Calculated properties

LiTiNO [P-6m2] | MACE-MPA-0 (machine-learned potential) | bulk modulus B 159 GPa
YInSe2 [R-3m, rhombohedral] | PET-OMat-S (machine-learned potential) | bulk modulus B 37 GPa
TiIr2Ga [I4/mmm, tetragonal] | PBEsol | bulk modulus B 255 GPa
In4Ga2P3As3 [P3m1, trigonal] | PBEsol | bulk modulus B 64 GPa
HfZr3P2 [I4mm] | PET-OMAD-S (machine-learned potential) | bulk modulus B 142 GPa
Cu2ZnSiSTe3 [Cm, monoclinic] | HISS | bulk modulus B 61 GPa
YIrZn [Cmcm, orthorhombic] | PET-OMAD-S (machine-learned potential) | bulk modulus B 120 GPa
SrAuZnSi2 [I-4m2, tetragonal] | HSE12s | bulk modulus B 81 GPa
HfTi3CN3 [Pm-3m, cubic] | PET-OMAD-S (machine-learned potential) | bulk modulus B 251 GPa
Mg4Bi2O [I4/mmm] | MACE-MPA-0 (machine-learned potential) | bulk modulus B 42 GPa
half-Heusler LiAlSn | LDA | bulk modulus B 51 GPa
In2Ni2Te [P-6m2, hexagonal] | PET-OMat-S (machine-learned potential) | bulk modulus B 77 GPa
rock-salt ScP | PET-OMAD-S (machine-learned potential) | bulk modulus B 99 GPa
In5As3O3 [Pmm2, orthorhombic] | PBEsol | bulk modulus B 47 GPa
ZrIrCoAl [F-43m, cubic] | PBEsol | bulk modulus B 199 GPa
ordered Mg0.25Cd0.5Zn0.25S [Pm, monoclinic] | PBEsol | bulk modulus B 64 GPa
BaZnGa [P-6m2, hexagonal] | PBEsol | bulk modulus B 38 GPa
Nb6VPt [Pm-3, cubic] | PET-OMat-S (machine-learned potential) | bulk modulus B 179 GPa
ordered Sr0.5Ca0.5LaPd2As2 [C2/m, monoclinic] | PBEsol | bulk modulus B 85 GPa
NiAsSe [Pmn2_1, orthorhombic] | HSE06 | bulk modulus B 112 GPa
YScZnAg [P4mm, tetragonal] | PBEsol | bulk modulus B 78 GPa
V7Al [Cmmm, orthorhombic] | PET-OMat-S (machine-learned potential) | bulk modulus B 160 GPa
Ba4SbI5 [C2/m, monoclinic] | PET-OMat-S (machine-learned potential) | bulk modulus B 9 GPa
Hf2PdPt3 [P4mm] | PBEsol | bulk modulus B 205 GPa